Computed values

| compound | symmetry | theory | result |
|---|---|---|---|
| Pt3In | I4/mmm | DFT (r2SCAN) | elastic constant (C11) 260 GPa; elastic constant (C12) 182 GPa; elastic constant (C13) 199 GPa; elastic constant (C33) 261 GPa; elastic constant (C44) 79.9 GPa; elastic constant (C66) 60.1 GPa |
| BaV2F8 | C2/m, #12 | r²SCAN+U | largest spin moment within a sphere 1.50 μB |
| ScW3B4 | Pmm2 | DFT (r2SCAN) | formation energy -0.5 eV/atom |
| Ra2FeThO6 | Fm-3m, #225 | r²SCAN+U | nearest neighbours (Fe–O) 2.00 Å; nearest neighbours (Th–O) 2.28 Å; nearest neighbours (Ra–O) 3.03 Å |
| Ca3MgTe4 | P4/mmm, #123 | r²SCAN+rVV10 | computed least direct gap 1.84 eV; computed band gap with spin-orbit coupling 1.57 eV |
| Rb2TiSe3 | P-1, #2 | r²SCAN+rVV10 | distance to the next valence band 0.08 eV |
| Y3NS3 | Pnma, #62 | DFT (r2SCAN) | formation energy -2.3 eV/atom |
| PaNp2S6 | Immm, #71 | DFT (r2SCAN) | mean Bader basin volume (Pa) 18.5 Å³; mean Bader basin volume (Np) 19.3 Å³; mean Bader basin volume (S) 25.2 Å³ |